Crystal & Space group & System & Functional & Result \\
\hline
LaCd6 & I4/mmm & no spin & r2SCAN & theoretical density 8.25 g/cm³; cohesive energy 1.70 eV per atom; density of states at the Fermi level 0.433 per eV per atom \\
cubic Sc2Ti2O7 & Fd-3m, No. 227 & - & r2SCAN & theoretical density 4.21 g/cm³; signed distance to the hull of all other phases (positive above) 88 meV atom⁻¹; cohesive energy 6.86 eV per atom \\
ThCr2Si2-type SrCo2Si2 & - & - & r2SCAN & theoretical density 5.24 g/cm³; signed distance to the hull of all other phases (positive above) -12 meV atom⁻¹; density of states at the Fermi level 0.32 per eV per atom \\
monoclinic LaV3O9 & P21/m, No. 11 & - & r²SCAN+D4 & theoretical density 4.25 g/cm³; signed distance to the hull of all other phases (positive above) 14 meV atom⁻¹ \\